{"compound": "Hf3SiN", "space_group": "Cmcm", "system": "(110) surface, 12.9 Å film", "method": "optB88-vdW", "remark": "doubtful: it includes the strain energy of another functional's geometry", "surface energy σ [J m⁻²]": 2.5}
{"compound": "Na3SmBr6", "space_group": "R-3, No. 148", "system": "I(Br) defect, I doping level: 16.7%", "method": "PBEsol", "density of electronic states g(E) within roughly 0.4 eV on either side of the Fermi level [states/eV per atom]": 0.709, "spin polarisation in the vicinity of the Fermi level [%]": 90.65, "total spin moment per cell [μB]": 5, "maximum site-projected spin moment [μB]": 5.237}
{"compound": "Ag8In3", "space_group": "C2/m, No. 12", "system": "(100) surface, thickness t = 13.5 Å", "method": "LDA", "remark": "doubtful: it includes the strain energy of another functional's geometry", "surface energy σ [J m⁻²]": 1.4}
{"compound": "AsSBr", "space_group": "P21/m", "system": "sheet, 2 layers", "method": "r²SCAN+D3(BJ)-ATM", "electron affinity (EA) [eV]": 4.8}
{"compound": "PdCuSn2", "space_group": "P-3m1, No. 164", "system": "(11-20) surface, thickness t = 8.2 Å", "method": "N12", "work function [eV]": 4.1}
{"compound": "HfZr5N3", "space_group": "Cmmm, No. 65", "method": "HSE06", "density of electronic states g(E) within roughly 0.4 eV on either side of the Fermi level [states/eV per atom]": 0.349}
{"compound": "Ba2As", "space_group": "I4/mmm, No. 139", "system": "(100) surface, thickness t = 9.8 Å", "method": "PET-OMAD-S (machine-learned potential)", "surface energy σ [J m⁻²]": 0.2}
{"compound": "SrAu4ZnIn", "space_group": "I-4m2", "system": "(100) surface, 7.1 Å film", "method": "HSE06", "calculated band gap Eg [eV]": 0.0}
{"compound": "RuFeIr3", "system": "(001)-oriented film, ~10 Å thick, indexed on the ordered crystal's axes, outermost Ir replaced by Co", "method": "HSE06", "magnetic moment per atom [μB per atom]": 1.2}
{"compound": "Ba2SrIrO6", "space_group": "C2/m, No. 12", "method": "sX-LDA", "calculated band gap Eg [eV]": 1.4}
{"compound": "Pd2AuCu4", "space_group": "Cmcm", "method": "EAM (force field)", "remark": "doubtful: it relaxed to a cell whose proportions differ from the given one's by over 8%", "cell volume per atom [Å³/atom]": 14}
{"compound": "Cr5B2Ge", "space_group": "I4/mcm", "system": "neutral B vacancy, 32-atom cell, from the pure elements", "method": "LDA", "remark": "doubtful: it includes the strain energy of another functional's geometry", "formation enthalpy [eV]": 2.6}